First-principles data

At the r2SCAN level, the (210) surface of Mg6MnO8 (Fm-3m) shows a specific surface energy of 1.9 J/m^2.

According to r2SCAN, a (211) slab of Li$_3$La$_3$Bi$_4$ intermetallic (I$\bar{4}$3d, cubic) has a specific surface energy of 0.5 J/m^2.

At the r2SCAN level, the (100) surface of HfSn3O8 (Cmmm) shows a specific surface energy of 1.3 J/m^2.

At the r2SCAN level, the (100) surface of PtHg (P4/mmm) shows a specific surface energy of 0.9 J/m^2.

According to PBEsol, the (110) surface of Ta13Nb2 (P42/mnm) has a specific surface energy of 2.7 J/m^2.

According to r2SCAN, a (100) slab of Ti$_2$Ni$_2$Sn intermetallic (P4$_2$/mnm, tetragonal) (NSP calculation) has a specific surface energy of 2.0 J/m^2.

At the PBEsol level, a (101) slab of ruthenium beryllium germanide Ru$_2$Be$_3$Ge (P4/mmm, tetragonal) shows a specific surface energy of 2.0 J/m^2.

At the r2SCAN+rVV10 level, the (111) surface of Nb3Sb2Te5 (I-43m) (remark: may be polar) shows a specific surface energy of 1.1 J/m^2.